Calculated properties

Q: What does r2SCAN give for orthorhombic Cu2Si3Sr3 (Amm2) (remark: the magnetic order is undecided)?
A: The largest atomic moment is 0.02 μB, the magnetisation is 0.03 T and the size of the spin polarisation at Fermi level is 32 %.

Q: What does HSE06 give for triclinic F8Fe3Li2 (P-1)?
A: The largest atomic moment is 3.46 μB, the magnetisation is 0.32 T and the lead of parallel spins over the best other order is -15 meV per magnetic atom.

Task: estimate the r2SCAN+rVV10 result for monoclinic Ge4La2Y3 (P21/c) (remark: the magnetic order is undecided).
Answer: largest atomic moment 0.05 μB, magnetisation 0.02 T and size of the spin polarisation at Fermi level 25 %

Experiment gives Cr2MgO4 (Fd-3m) an ordered moment of 2.63 μB (for Cr, 4.2 K).
Task: estimate the r2SCAN result for magnesiochromite (Cr2MgO4).
Answer: largest atomic moment 2.41 μB, magnetisation 0.00 T and lead of parallel spins over the best other order -40 meV per magnetic atom

Q: What does r2SCAN give for hexagonal Ge2Mn6Sn4Tb (P6/mmm) (remark: 4f moments left out)?
A: The largest atomic moment is 3.49 μB, the magnetisation is 0.00 T, the size of the spin polarisation at Fermi level is 0.00 % and the lead of parallel spins over the best other order is -18 meV per magnetic atom.

Task: estimate the r2SCAN result for Mn3Fe2Si3 (P63/mcm).
Answer: largest atomic moment 3.20 μB, magnetisation 1.54 T, size of the spin polarisation at Fermi level 21 % and lead of parallel spins over the best other order 18 meV per magnetic atom

Task: estimate the r2SCAN+U result for monoclinic BaMo2O12P3 (Cc).
Answer: largest atomic moment 1.73 μB, magnetisation 0.00 T and lead of parallel spins over the best other order -2.6 meV per magnetic atom

Task: estimate the r2SCAN+rVV10 result for Sc6FeAs2 (P-62m).
Answer: largest atomic moment 2.21 μB, magnetisation 0.04 T, size of the spin polarisation at Fermi level 38 % and lead of parallel spins over the best other order 9 meV per magnetic atom